[r2SCAN on HSE06 geometries] wurtzite GaN (P6_3mc, No. 186), Mn(Ga)–v(N) center, charge +1, spin 2, about Cs symmetry, nucleus: Ga with 3 N at 1.93 to 1.95 Å, 3.26 Å from the atom with the most spin, mean of 2 alike (remark: the isotropic part lacks core polarization; in a test radical the isotropic part was over 25% off the all-electron value): ⁶⁹Ga isotropic hyperfine coupling = 22.0 MHz, ⁶⁹Ga anisotropic hyperfine parameter b (A∥ = a + 2b) = 1.64 MHz
[PBEsol on HSE06 geometries] beta-Ga2O3 (C2/m), Os on Ga's site, charge +2, spin 3/2, on the Ga site with 6 O at a mean 2.00 Å, about Cs symmetry, nucleus: Ga with 4 O at 1.82 to 1.92 Å, 3.39 Å from the atom with the most spin (remark: the isotropic part lacks core polarization): ⁶⁹Ga isotropic hyperfine coupling = 14.0 MHz, ⁶⁹Ga anisotropic hyperfine parameter b (A∥ = a + 2b) = 1.40 MHz
[HSE06] ZB GaAs, Mg(Ga)–v(As) center, charge +1, spin 1/2, about C3v symmetry, nucleus: Ga with 4 As at 2.47 to 2.49 Å, 3.82 Å from the atom with the most spin, mean of 3 alike (remark: this charge is never the stable one; not fully relaxed; the isotropic part lacks core polarization): ⁶⁹Ga isotropic hyperfine coupling = 14.6 MHz, ⁶⁹Ga anisotropic hyperfine parameter b (A∥ = a + 2b) = 1.43 MHz